Computed values

SnGeTe2 (space group P4/mmm) / GGA-PBEsol (remark: doubtful: the cell and its end members may not have kept one structure) / energy of mixing from SnTe and GeTe in the Fm-3m structure: 29.16 meV/atom